At the r²SCAN level, a Zn atom (neighbours O at 1.96, 1.97 and 1.98 Å; H at 1.64 Å; nearest metal Zn at 2.73 Å; 1.64 Å from the defect) at an O vacancy holding two H (charge 0; as two H on metals; the missing O was bonded to 1 Ga and 3 Zn; nearest metals Zn at 1.9 Å, Zn at 2.0 Å, Zn at 2.5 Å, Ga at 3.2 Å and Zn at 3.3 Å) in amorphous In-Ga-Zn-O (In:Ga:Zn = 2:1:3) (remark: such values missed their lab check; a learned potential made the glass) shows a ⁶⁷Zn quadrupolar coupling constant C_Q of -10.3 MHz and an asymmetry parameter η of the electric field gradient tensor of 0.68. According to r2SCAN on r2SCAN+rVV10 geometries, a free-standing (101) film of 6 cation layers cut from tetragonal (P42/nmc) HfO2 (indexed on a 3.6 × 3.6 × 5.2 Å cell, bare, doped with 2 In for Hf and 1 O vacancy per 45 Å² cell, dopants in the outermost cation layer) (remark: the same calculation in r2SCAN+rVV10 missed its lab check; includes the doped film's leaving its phase; the doped film is only metastable with the dopants in the middle; includes a rearrangement of a face with the dopants in the middle) has an In segregation energy relative to the film center, negative when favorable of -1.117 eV per In. According to HSE06 on r2SCAN geometries, an O atom (bonded to 3 In and 1 Ga at 1.90 to 2.26 Å) in amorphous In-Ga-Zn oxide (In:Ga:Zn = 4:1:1) (defect-free, quenched sample 5) (remark: such values missed their lab check; a learned potential made the glass) has a nuclear quadrupole coupling constant C_Q of ¹⁷O of -2.84 MHz. According to HSEsol, the Cd$_{Ga}$–B$_{Ga}$ center in alpha-gallium nitride (in its lowest form at each charge) (remark: not checked against measurements) has a P$_{min}$ (q = 0), lowest principal value of the elastic dipole tensor P$_{ij}$ (P > 0 for expansion) of -8.8 eV, a middle principal value of the elastic dipole tensor P$_{ij}$ at q = 0 (positive = expands the crystal) of -5.6 eV and a P$_{1}$ in the 0 charge state (elastic dipole principal values ordered P$_{1}$ ≥ P$_{2}$ ≥ P$_{3}$, positive for dilatation of the crystal) of -4.0 eV. At the HSE06 level, the Si$_{In}$–Mo$_{In}$ center in bixbyite indium oxide (charge +2, spin 1, on the In site with 6 O at a mean 2.19 Å and the In site with 6 O at a mean 2.19 Å, about C1 symmetry, nucleus: In with 6 O at 2.11 to 2.35 Å, 3.42 Å from the atom with the most spin) (remark: the isotropic part lacks core polarization) shows a principal ¹¹⁵In hyperfine coupling constant of smallest magnitude of 74.5 MHz, an A(¹¹⁵In) principal value (second largest in magnitude) of 74.6 MHz and a principal ¹¹⁵In hyperfine coupling constant of largest magnitude of 79.5 MHz. According to rev-vdW-DF2, AlH2(iPr-amd) adsorbed on Al-terminated Ni2Al3(10-11) (iPr-amd: N,N'-diisopropylacetamidinate) (remark: this method missed its lab check on binding energies) has a harmonic free energy of adsorption at 10 Pa and 200 °C of -0.49 eV, a harmonic free energy of adsorption at 10 Pa and 300 °C of -0.15 eV and a harmonic free energy of adsorption at 10 Pa and 400 °C of 0.19 eV. According to harmonic transition-state theory on optB88-vdW//rev-vdW-DF2, the reaction ZrCpCl3* → Zr(cyclo[CCHCHCHCH])Cl3* + H* on Si-terminated ZrSi2(021) (axes c < a < b) (remark: the same calculation in rev-vdW-DF2 missed its lab check on barriers; the barrier may be too low, as DFT didn't follow the whole path) has a log10 of the forward rate constant in s⁻¹ at 200 °C of 0.9, a log10 of the forward rate constant in s⁻¹ at 300 °C of 3.0, a log10 of the forward rate constant in s⁻¹ at 400 °C of 4.4, a lg(k$_{rev}$/s⁻¹) at 300 °C, site-normalised, unit coverages of -0.2 and a log10 of the fraction of gas-phase collisions with the surface that lead to reaction at 300 °C of -1.9. At the PBEsol on rescaled r2SCAN geometries level, the C-N pair (both atoms off-center substitutionals on Ni sites) in nickel monosilicide (Pnma) (MnP type structure, 96-site supercell) (remark: not checked against measurements; may include binding to the vacancies beside the guests; the two sharing one site, which wasn't tried, may be lower; the interaction reaches far, so further shells and periodic images may matter; only an order of magnitude, with no vibrational entropy) shows an equilibrium log₁₀[c$_{pair}$/(c$_{1}$ c$_{2}$)] in dilute solution at 100 °C (c$_{1}$ and c$_{2}$ for unpaired atoms, all concentrations per host atom) of 16.1 and an equilibrium log₁₀[c$_{pair}$/(c$_{1}$ c$_{2}$)] in dilute solution at 400 °C (c$_{1}$ and c$_{2}$ for unpaired atoms, all concentrations per host atom) of 9.1. At the rev-vdW-DF2 level, the reaction AlCl* → Al* + Cl* on Al/Rh-terminated RhAl(110) precovered with 4.9 AlCl per nm² (1.01 nm² cell) (remark: this method missed its lab check on clean surfaces' barriers; the barrier may be too high, as the path starts above the reactants' lowest state; any barrier to entering the layer is left out) shows a TS energy vs. gas-phase reactant of -1.10 eV. According to transition-state theory on PBEsol, a single W adatom on the Mo_0.75Cr_0.25 top layer of Mo(110) (remark: not checked against measurements; the added element's arrangement is assumed; the prefactor is assumed, and may be tenfold off) has a k$_{ex}$ per path, adatom ↔ surface atom (T = 25 °C) of 4.4e-16 s⁻¹, a k$_{ex}$ per path, adatom ↔ surface atom (T = 100 °C) of 1.5e-10 s⁻¹, a k$_{ex}$ per path, adatom ↔ surface atom (T = 250 °C) of 0.00032 s⁻¹ and a k$_{ex}$ per path, adatom ↔ surface atom (T = 400 °C) of 1.0 s⁻¹. At the r²SCAN level, Mn in place of Si at the coincidence-lattice heterointerface of C54 TiSi$_{2}$(001) and Ta-terminated WC-type TaN(0001) (one solute atom per 1.38 nm², matched at 7:19 surface cells, rotated by 4.2°, TaN strained by -1.2% and -1.8%, with a the shortest axis and c the longest) (remark: not checked against measurements; an idealized interface, with no sites tried inside the TaN; may depend strongly on the coverage; the host has moments that may be an artifact; the conductor would break within itself first) shows an E$_{seg}$^surf for solute left on TaN after separation (reference: substitutional site in bulk TiSi$_{2}$, negative if bound) of -0.98 eV. At the r²SCAN level, the Ti_Rh + O_i defect complex in rhodium (Fm$\bar{3}$m) (108-site supercell) shows a Ti–O interatomic distance (most energetically favourable geometry identified) of 1.87 Å. According to r2SCAN+rVV10, a C atom (in a molecule with no bond to the surface; bonded to 2 H and 2 C; one of 2 alike) of intact adsorbed Ru(EtCp)2 on hydroxylated α-Al2O3(0001), with 15.3 bridging OH per nm² (coverage 0.73 per nm²) has a bond distance R(C–H) of 1.09 Å, a lower end of the C–C bond-length range of 1.49 Å, a d$_{max}$(C–C) of 1.53 Å and a z − z(top heavy atom of the adsorbate-free surface) of 4.5 Å. According to r2SCAN ΔSCF, an O atom (neighbours Ga at 1.82 Å (which has 4 O), Zn at 1.91 Å (4 O), Zn at 1.94 Å (4 O); 2.64 Å from the defect) at interstitial H (charge -1; as H on metal; nearest metals Zn at 1.6 Å, Ga at 1.9 Å, Ga at 2.7 Å, Zn at 2.7 Å and Zn at 3.6 Å) in amorphous In-Ga-Zn-O (In:Ga:Zn = 1:3:2) (remark: not checked against measurements; a learned potential made the glass; usually not the lowest form at this charge; without the cell's charged background, about 0.2 eV higher per unit of positive charge) has an O 1s XPS binding energy shift vs. the mean over O atoms in the defect-free film of -0.79 eV. At the PBE0-D3(BJ)//ωB97X-D3(BJ) (ωB97X-V for some structures) level, the gas-phase ligand exchange W(CH3)6 + SiH3N(CH3)2 → W(N(CH3)2)(CH3)5 + SiH3CH3 (remark: not checked against measurements) shows a Δ$_{r}$H(298 K) of -71.2 kJ mol⁻¹. At the HSE06 on r2SCAN geometries level, an O atom (bonded to 2 Ga and 1 Zn; to 2 Ga and 2 Zn without the defect; 3.52 Å from the defect) at interstitial H (charge -1; as a hydroxyl; nearest metals Zn at 2.4 Å, Zn at 2.5 Å, In at 2.7 Å, In at 3.0 Å and Zn at 3.1 Å) in amorphous In-Ga-Zn-O (In:Ga:Zn = 5:1:3) (remark: such values missed their lab check; a learned potential made the glass; it may ionize in a larger cell; metals trap two of the electrons, and in HSE06 such forms are almost never as stable as charge +1) shows a nuclear quadrupole coupling constant C_Q of ¹⁷O of 5.04 MHz.